First-principles data

r²SCAN predicts that Cr2FeGaN (P4/mmm) (+1.2% biaxial strain in the (001) plane) has a net moment of 1.56 μB/atom.
GGA-PBEsol predicts that Sc6WO12 (R-3) (-2.4% biaxial strain in the (0001) plane) (remark: doubtful) has a mean electron mass of 3.02 m_e.
rev-vdW-DF2 gives MAX-phase GaV2C (under biaxial strain of +2% in the (0001) plane, other dimensions fixed) a density of states within about 0.2 eV of the Fermi level of 0.596 states/eV per atom.
LDA (VWN) gives LiPt4Sc5 (#123) a density of states within about 0.2 eV of the Fermi level of 0.738 states/eV per atom.
GGA-PBEsol predicts that Sc3Pd2Al3Ga (P-6) has a volume of 17.4 Å³/atom.
DFT-LDA predicts that SnAg2STe2 (#156) (remark: doubtful: it includes the strain energy of another functional's geometry) has an energy of formation of -0.13 eV/atom.
HSE gives Sc2W2BC2 (P1) (-0.8% biaxial strain in the (001) plane) a calculated band gap of 0.00 eV.
BEEF-vdW gives ZnCu2GeSe4 (#31) (lattice fixed to that of Cu2ZnSiSe4) a median energy of the optical transitions of 3.751 eV.
MACE-MPA-0 (machine-learned potential) predicts that Fe7Pd (Pmmm) has a shear modulus (Hill average) of 81.01 GPa, a Young's modulus (Hill average) of 211.6 GPa, a Poisson's ratio (Hill average) of 0.306, a longitudinal speed of sound in a polycrystal of 5.910 km/s, a transverse speed of sound in a polycrystal of 3.125 km/s and an elastic Debye temperature of 448.8 K.
MS-PBEl predicts that UCs2O4 (#65) has an energy of formation of -2.48 eV/atom. In experiments on UCs2O4 (I4/mmm), the formation enthalpy is -1928.5 kJ/mol (powder, 298.15 K, from HF cycle, solution calorimetry).
GGA-PBEsol predicts that BiTi2 (#139) (P = 2 GPa) has a density of states within about 0.2 eV of the Fermi level of 1.238 states/eV per atom.
BLYP gives γ-AlTi a density of states within about 0.2 eV of the Fermi level of 0.926 states/eV per atom and a mean Fermi velocity of 3.597 10⁵ m/s.